DFT results

orthorhombic Cu2LiO2 (Pnma, no. 62)
functional: DFT-r2SCAN
hole effective mass along the b axis: 1.8 m_e
hole effective mass along a: 1.9 m_e
hole eff. mass (c direction): 16 m_e

CaBi2F12 (P-1)
functional: r²SCAN+rVV10
hole effective mass at 12° from the a* axis: 21 m_e
hole effective mass m_h* at 18° to the [01−1] axis: 39 m_e

triclinic C28H38Cl2Cu2N2P2PtS2 (P-1, no. 2)
functional: r²SCAN+rVV10
hole effective mass m_h* at 17° to the [111] axis: 1.4 m_e
hole effective mass m_h* at 19° to the [1−10] axis: 3.0 m_e
hole effective mass at 18° from the c axis: 43 m_e

monoclinic CrRbP2Se5S2 (C2, no. 5)
functional: r²SCAN+rVV10
hole effective mass m_h* at 2° to the [101] axis: 0.62 m_e
hole effective mass m_h* at 19° to the [10−1] axis: 11 m_e

monoclinic C16H10AgClN2O4 (Pc, no. 7)
functional: r²SCAN+rVV10
hole eff. mass (c direction): 2.0 m_e

rhombohedral GaCoYbO4 (R3m, no. 160)
functional: r²SCAN+U
hole effective mass in the ab plane: 7.2 m_e

tetragonal strontium zirconate (P4mm, no. 99)
functional: DFT-r2SCAN
hole effective mass in the ab plane: 2.5 m_e
hole eff. mass (c direction): 1.2 m_e

NaCaMgFeSi4O12 (C2)
functional: r²SCAN+U
hole effective mass m_h* at 10° to the [10−1] axis: 2.8 m_e
hole effective mass along the b axis: 3.9 m_e
hole effective mass m_h* at 24° to the [101] axis: 8.8 m_e

trigonal Al3YCl12 (P3112, no. 151)
functional: r²SCAN+rVV10
hole effective mass in the ab plane: 32 m_e

tetragonal PdRb5PoO2 (P4/mmm, no. 123)
functional: r²SCAN+rVV10
hole effective mass in the ab plane: 4.0 m_e

triclinic Sm2B4O9 (P-1, no. 2)
functional: DFT-r2SCAN
hole mass 13° off the (010) normal: 4.2 m_e
hole effective mass m_h* at 20° to the [1−1−1] axis: 9.2 m_e
hole effective mass m_h* at 9° to the [101] axis: 15 m_e

trigonal RuZnKCl6 (P312, no. 149)
functional: r²SCAN+rVV10
hole effective mass in the ab plane: 11 m_e
hole eff. mass (c direction): 11 m_e

triclinic UTe4Br5 (P-1, no. 2)
functional: r²SCAN+rVV10
hole effective mass m_h* at 2° from [100]: 3.4 m_e
hole mass 6° off the (010) normal: 12 m_e

Cu(C2SO4F3)2·4H2O (P-1)
functional: r²SCAN+rVV10
hole effective mass along a: 14 m_e

hexagonal ordered LiTa0.5Nb0.5Se2 (P-6m2, no. 187)
functional: DFT-r2SCAN
hole effective mass in the ab plane: 0.66 m_e
hole eff. mass (c direction): 0.79 m_e

orthorhombic SnCaS3 (Pnma, no. 62)
functional: DFT-r2SCAN
hole effective mass along the b axis: 0.55 m_e
hole effective mass along a: 0.61 m_e
hole eff. mass (c direction): 22 m_e

monoclinic RuCoSr3O6 (C2/c, no. 15)
functional: r²SCAN+U
hole effective mass along the b axis: 8.9 m_e
hole effective mass at 2° from the a* axis: 10 m_e

Li2CrTc3O8 (R3m)
functional: r²SCAN+U
hole effective mass in the ab plane: 0.91 m_e
hole eff. mass (c direction): 2.0 m_e

monoclinic protactinium oxytribromide (C2/m, no. 12)
functional: r²SCAN+rVV10
hole effective mass along the b axis: 1.3 m_e
hole effective mass at 12° from the a* axis: 2.3 m_e
hole effective mass at 12° from the c axis: 5.2 m_e

tetragonal OsLa2O5 (I4/m, no. 87)
functional: DFT-r2SCAN
hole effective mass in the ab plane: 9.0 m_e
hole eff. mass (c direction): 6.8 m_e

Fe3Cl8 (C2/m)
functional: r²SCAN+U+rVV10
hole effective mass along the b axis: 29 m_e

monoclinic tin thiohypodiphosphate (Pc, no. 7)
functional: DFT-r2SCAN
hole eff. mass (17° from ab-plane normal): 0.62 m_e
hole effective mass along the b axis: 2.0 m_e
hole effective mass m_h* at 17° from [100]: 4.3 m_e

orthorhombic SnPbMg2Cs4 (Amm2, no. 38)
functional: DFT-r2SCAN
hole effective mass along the b axis: 1.6 m_e
hole effective mass along a: 2.8 m_e
hole eff. mass (c direction): 3.2 m_e

NaCaBeCl5 (C2/c)
functional: r²SCAN+rVV10
hole effective mass along a: 1.9 m_e
hole effective mass along the b axis: 4.6 m_e
hole effective mass m_h* normal to the (001) plane: 13 m_e